First-principles data

Task: estimate the rev-vdW-DF2 result for an ordered monolayer of the silanetriol C11H24O3Si (O-H* + R-Si(OH)3 → O-Si(OH)2R* + H2O, R = undec-10-enyl) on α-cristobalite SiO$_{2}$(101) slab with a single-silanol surface coverage of 4.9 per nm² (packing density 4.9 molecules/nm², 2 per supercell) (remark: this kind of calculation missed its lab check; the silanes aren't cross-linked).
Answer: ML thickness (top atom of uncoated substrate to top atom of film, leaving out H) 14.4 Å

Task: estimate the r2SCAN+rVV10//rev-vdW-DF2 result for C3 Nb4 (Pm$\bar{3}$m, cubic) (remark: not checked against measurements; has imaginary modes).
Answer: formation enthalpy -0.52 eV/atom

Task: estimate the HSE06 on r2SCAN geometries result for an O atom (bonded to 1 In and 3 Zn; to 1 In and 2 Zn without the defect; 3.37 Å from the defect) at interstitial H (charge +1; as a hydroxyl; nearest metals Zn at 2.4 Å, Zn at 2.6 Å, Zn at 2.6 Å, In at 2.7 Å and Zn at 2.8 Å) in indium zinc oxide (amorphous, 1 In per 2 Zn) (remark: such values missed their lab check; a learned potential made the glass).
Answer: C_Q (e²qQ/h) of ¹⁷O -2.27 MHz

Task: estimate the r2SCAN+rVV10 result for the band of the symmetric Si-H stretch of SiH2 bonded to Si (one mode per cell) at the reacting site after the step Si2H6(g) → Si2H5* + H* (at the two atoms of one dimer (bare Si and bare Si)) on clean Si0.75Ge0.25(001)-2×1 (2.4 nm² supercell) (remark: the product may have lower forms).
Answer: wave number (harmonic) 2186 cm-1, anharmonic wavenumber ν̃_anh (Morse approximation) 2103 cm-1 and harmonic frequency with H replaced by D 1565 cm-1